First-principles data

Task: estimate the PBEsol+DMFT result for MoNi7 (space group Fm-3m).
Answer: max. long-lived d moment (PM state) 0.416 Bohr magnetons, largest equal-time local magnetic moment of any d shell 1.795 Bohr magnetons and quasiparticle mass renormalization 1.804

Task: estimate the mBEEF result for UGeSe (space group I4/mmm) (+1.5% uniaxial strain along [001], other dimensions held).
Answer: density of states within about 0.2 eV of the Fermi energy 1.609 states/eV per atom, electron spin polarization in an energy window around EF 87.10 % and maximum local spin moment 2.158 Bohr magnetons
In experiments on unstrained UGeSe (UGeTe type, I4/mmm), the ordered moment is 0.3 μB (for U).

Task: estimate the HSE result for Sc2SbSe (space group R-3m).
Answer: computed band gap 0.00 eV

Task: estimate the OFR2 result for Ti2CoCuAl4 (space group R-3m).
Answer: computed band gap 0.00 eV

Q: What does BLYP give for TiPd2Ag4 (space group C2/m) (+1% uniaxial strain along [010], other dimensions held)?
A: The computed band gap is 0.00 eV.

Task: estimate the BEEF-vdW result for Au2Ag6As (space group Immm).
Answer: atomic volume 18.7 A^3/atom

Q: What does HSE give for U2Zr (space group P6/mmm)?
A: The density of states within about 0.2 eV of the Fermi energy is 1.072 states/eV per atom and the average vF is 3.184 10⁵ m/s.

Q: What does GGA-PBEsol give for Ca3LaNP2 (space group Immm)?
A: The computed Eg^dir is 0.504 eV.

Q: What does HSE give for VCo5Al2 (space group R-3m)?
A: The computed band gap is 0.00 eV.

Q: What does PET-OMat-S (machine-learned potential) give for Ba4CuAuBi2 (space group P4/mmm)?
A: The arithmetic mean of the Voigt and Reuss shear moduli is 12.90 GPa, the aggregate Young's modulus Y (VRH) is 33.34 GPa, the stiffness matrix element C11 is 43.11 GPa, the stiffness matrix element C12 is 22.61 GPa, the stiffness matrix element C13 is 14.66 GPa and the stiffness matrix element C33 is 50.79 GPa.

Q: What does GGA-PBEsol give for Y3Co2Sn3 (space group C2/m) (-0.75% biaxial strain in the (001) plane)?
A: The computed band gap is 0.00 eV.

Q: What does SOGGA give for stannite-type Cu2CdSnS4?
A: The atomic volume is 20.5 A^3/atom.

Q: What does r²SCAN give for CdSc2SnO6 (space group R3) (+1% uniaxial strain along [0001], other dimensions held)?
A: The median optical transition energy is 8.222 eV, the E_strained − E_unstrained is 0.717 meV per atom and the σ_uniaxial (tensile > 0) is 2.309 GPa.

Q: What does r²SCAN give for Ni3Zn2Sn (space group P-3m1) (+1.2% shear strain between [11-20] and [0001])?
A: The ⟨dNN⟩ is 2.481 Å, the minimum first-shell distance around Sn is 2.561 Å and the first-shell Sn bond distance (max.) is 2.577 Å.

Q: What does r²SCAN give for PtPd3Ge4 (space group Pm)?
A: The minimum first-shell distance around Pt is 2.484 Å and the first-shell Pt bond distance (max.) is 3.010 Å.

Task: estimate the vdW-DF-cx result for Ag2HgGeSe2Te2 (space group P1) (P1 order with 67% unlike pairs) (remark: doubtful: it includes the strain energy of another functional's geometry).
Answer: relative energy E_rel (reference: C2 ordering) 1.060 meV per atom

Task: estimate the GFN1-xTB (tight binding) result for B3AlNP3 (space group Amm2).
Answer: bulk modulus B 139 GPa

Task: estimate the optB86b-vdW result for OsAl2B2 (space group P4/mbm).
Answer: atomic volume 10.5 A^3/atom

Q: What does GGA-PBEsol give for K2BaIrO4 (space group I-4m2) (+2% biaxial strain in the (001) plane)?
A: The net magnetization is 0.00 Bohr magnetons per atom.

Task: estimate the r²SCAN result for Cr2Se3 (space group P-31c).
Answer: lattice parameter a 6.332 Å, c 11.78 Å, density ρ 5.537 g cm⁻³ and ⟨dNN⟩ 2.521 Å
As measured, Cr2Se3 (M (monoclinic, I2/m), C2/m) has a density of 5.8 g/cm³.

Q: What does MACE-MPA-0 (machine-learned potential) give for Fe3Mn2PdNi6 (space group Pmm2)?
A: The atomic volume is 11.8 A^3/atom.

Task: estimate the PBEsol+DMFT result for VHf3S4Te4 (space group P3m1).
Answer: max. long-lived d moment (PM state) 1.254 Bohr magnetons, largest equal-time local magnetic moment of any d shell 2.218 Bohr magnetons and quasiparticle mass renormalization 2.120

Task: estimate the optB88-vdW result for PbSi6CGe6 (space group Cm) (+0.5% biaxial strain in the (001) plane).
Answer: computed band gap 0.00 eV

Q: What does GGA-PBEsol give for Sb3Cl14Br (space group I4/m)?
A: The average electron effective mass is 0.28 m_e.